Simulation summary

hydroxylated α-cristobalite SiO<sub>2</sub>(101) (single silanols, 4.9 OH/nm²), band of the Si-O stretch of OH bonded to Si (mixed with the bend of OH bonded to Si; motion of the slab's own bonds; the lower in wavenumber of 2 such; 2 modes per cell) at the reacting site before the step O-SiMe3* + ZrCp(NMe2)3 → O-Zr(C5H5)(NMe2)2* + SiMe3(NMe2) (earlier: SiMe3(NMe2) binds at O-H and loses NMe2 as HNMe2), 1.6 nm² cell | GGA-PBEsol | average length of the bonds undergoing the stretching vibration: 1.643 Å